calcium aluminum sulfide CaAl2S4 [No. 66] by TPSS => electron effective mass 0.72 m_0